When cubic aluminum arsenide (110) on an orthorhombic cesium lead bromide (010) substrate is calculated with r2SCAN+rVV10, the work of interfacial separation is 0.622 J/m2, the shortest distance across the interface is 2.46 angstrom and the interface dipole Δ is 0.281 eV.

We ran r2SCAN+rVV10 on Pnma CaTiO3(100) on F-43m SiC(110) and found that its work of interfacial separation is 3.08 J/m2, its shortest distance across the interface is 1.67 angstrom and its interface dipole Δ is -1.85 eV.

When cubic ScPt$_3$(110) on an orthorhombic gadolinium scandate (001) substrate is calculated with r2SCAN+rVV10 (remark: this method failed a lab check: work of separation), the work of interfacial separation is 2.20 J/m2.

We ran r2SCAN+rVV10 on hexagonal niobium diselenide (0001) on a cubic ceria(111) substrate (remark: this method failed a lab check: work of separation) and found that its work of interfacial separation is 0.391 J/m2.

When orthorhombic strontium zirconate (010) on an orthorhombic lead zirconate (001) substrate is calculated with r2SCAN+rVV10, the work of interfacial separation is 2.76 J/m2, the shortest distance across the interface is 2.06 angstrom and the interface dipole Δ is -1.29 eV.

When Pn-3m Cu2O(111) on 6H SiC(0001)A, fit 2 is calculated with r2SCAN+rVV10, the work of interfacial separation is 3.26 J/m2, the shortest distance across the interface is 1.72 angstrom and the interface dipole Δ is 0.992 eV.

We ran r2SCAN+rVV10 on V(110) on HfN(110) (rock salt structure) and found that its work of separation (WoS) is 4.58 J/m2, its adhesion work (no more than twice the surface energy of the metal) is 4.58 J/m2, its angle of contact is 55.5 deg and its interfacial spacing d is 1.89 angstrom.

We ran r2SCAN+rVV10 on cubic TiRu(100) on a cubic ruthenium diselenide (100) substrate (remark: this method failed a lab check: work of separation) and found that its work of interfacial separation is 3.17 J/m2.

We ran r2SCAN+rVV10 on tetragonal SmSF(001) on a cubic barium stannate (100) substrate and found that its work of interfacial separation is 0.498 J/m2, its shortest distance across the interface is 2.27 angstrom and its interface dipole Δ is 0.795 eV.

When Fm-3m Rb2S(111) on P-3m1 Ge2Sb2Te5(0001) is calculated with r2SCAN+rVV10, the work of interfacial separation is 0.216 J/m2, the shortest distance across the interface is 3.55 angstrom and the interface dipole Δ is -1.25 eV.

When Ru(0001) on La-ended La2SiO5(010) (X1 oxyorthosilicate structure) is calculated with r2SCAN+rVV10 (remark: this method failed a lab check: a work of adhesion's change between two substrates), the work of separation (WoS) is 1.21 J/m2, the adhesion work (no more than twice the surface energy of the metal) is 1.21 J/m2 and the angle of contact is 129 deg.

When monoclinic Sb$_2$AsS$_2$(20-1) on a cubic indium phosphide (100) substrate is calculated with r2SCAN+rVV10, the work of interfacial separation is 0.650 J/m2, the shortest distance across the interface is 2.55 angstrom and the interface dipole Δ is -0.252 eV.

We ran r2SCAN+rVV10 on orthorhombic SrGa$_2$Te$_4$(010) on a cubic zinc telluride (110) substrate and found that its work of interfacial separation is 0.317 J/m2, its shortest distance across the interface is 2.80 angstrom and its interface dipole Δ is -1.19 eV.

We ran r2SCAN+rVV10 on a tin(100) coating on zirconium carbide (001) and found that its work of separation (WoS) is 1.47 J/m2, its adhesion work (no more than twice the surface energy of the metal) is 1.19 J/m2, its angle of contact is 0 deg and its interfacial spacing d is 2.51 angstrom.

We ran r2SCAN+rVV10 on tetragonal indium(001) on an orthorhombic Y$_3$Ge$_4$(001) substrate, lattice match 2 and found that its work of interfacial separation is 1.48 J/m2, its shortest distance across the interface is 2.77 angstrom and its Φ(In) − Φ(Y$_3$Ge$_4$) is 1.13 eV.

We ran r2SCAN+rVV10 on I-42d AgAlSe2(101) on P-4m2 AlInAs2(100) [zincblende (110)] and found that its work of interfacial separation is 0.653 J/m2, its shortest distance across the interface is 2.43 angstrom and its interface dipole Δ is 0.0504 eV.

We ran r2SCAN+rVV10 on cubic titanium carbide (100) on a tetragonal Sr$_4$As$_2$O(001) substrate (remark: this method failed a lab check: work of separation) and found that its work of interfacial separation is 0.742 J/m2.

When cubic magnesium aluminate (111) on an orthorhombic osmium diantimonide (010) substrate is calculated with r2SCAN+rVV10, the work of interfacial separation is 1.46 J/m2, the shortest distance across the interface is 2.18 angstrom and the interface dipole Δ is -3.14 eV.

We ran r2SCAN+rVV10 on tetragonal barium orthoplumbate (001) on an orthorhombic lead zirconate (001) substrate and found that its work of interfacial separation is 2.60 J/m2, its shortest distance across the interface is 2.09 angstrom and its interface dipole Δ is -1.80 eV.

We ran r2SCAN+rVV10 on R-3m Bi3Se4(0001) on Cmcm TiSi2(021) and found that its work of interfacial separation is 0.990 J/m2, its shortest distance across the interface is 2.30 angstrom and its Φ(Bi$_3$Se$_4$) − Φ(TiSi$_2$) is -0.0391 eV.

When P-3m1 BaMg2As2(0001) on Pmn21 Cu2MgSiSe4(010) is calculated with r2SCAN+rVV10, the work of interfacial separation is 0.655 J/m2, the shortest distance across the interface is 2.22 angstrom and the interface dipole Δ is -0.622 eV.

We ran r2SCAN+rVV10 on P-3m1 CaI2(0001) on R-3m KNdTe2(0001) and found that its work of interfacial separation is 0.180 J/m2, its shortest distance across the interface is 3.73 angstrom and its interface dipole Δ is 0.521 eV.

When hexagonal tantalum diboride (10-11) on a tetragonal indium(101) substrate is calculated with r2SCAN+rVV10, the work of interfacial separation is 1.66 J/m2, the shortest distance across the interface is 2.45 angstrom and the Φ(TaB$_2$) − Φ(In) is 0.481 eV.

When P-6m2 GaSe(0001) on Pbam Ca2SnO4(010) is calculated with r2SCAN+rVV10, the work of interfacial separation is 0.394 J/m2, the shortest distance across the interface is 3.06 angstrom and the interface dipole Δ is 0.289 eV.

We ran r2SCAN+rVV10 on P4/mmm TaRu(101) on F-43m CdTe(100) (remark: this method failed a lab check: work of separation) and found that its work of interfacial separation is 2.05 J/m2.

When R-3m HgIn(01-12) on Pmmn Cu3Sn(100) is calculated with r2SCAN+rVV10, the work of interfacial separation is 1.40 J/m2, the shortest distance across the interface is 2.70 angstrom and the Φ(HgIn) − Φ(Cu$_3$Sn) is -0.665 eV.

We ran r2SCAN+rVV10 on C2/c VS4(11-1) on P63/mmc BaAgSb(11-20) and found that its work of interfacial separation is 0.670 J/m2, its shortest distance across the interface is 2.42 angstrom and its interface dipole Δ is 1.12 eV.

When cubic chromium(100) on a cubic zinc selenide (100) substrate, lattice match 2 is calculated with r2SCAN+rVV10 (remark: this method failed a lab check: work of separation), the work of interfacial separation is 1.75 J/m2.

When triclinic Te$_3$SeO$_8$(001) on an orthorhombic calcium sulfate (001) substrate is calculated with r2SCAN+rVV10, the work of interfacial separation is 0.344 J/m2, the shortest distance across the interface is 2.43 angstrom and the interface dipole Δ is -0.831 eV.

We ran r2SCAN+rVV10 on R-3m RbLaO2(0001) on Fm-3m HfO2(111) and found that its work of interfacial separation is 0.253 J/m2, its shortest distance across the interface is 3.32 angstrom and its interface dipole Δ is -1.45 eV.

We ran r2SCAN+rVV10 on tetragonal tin(101) on a cubic NdZn(111) substrate, lattice match 4 and found that its work of interfacial separation is 2.20 J/m2, its shortest distance across the interface is 2.75 angstrom and its Φ(Sn) − Φ(NdZn) is 1.97 eV.

We ran r2SCAN+rVV10 on tetragonal NbGa$_3$(001) on a cubic calcium fluoride (110) substrate (remark: this method failed a lab check: work of separation) and found that its work of interfacial separation is 0.500 J/m2.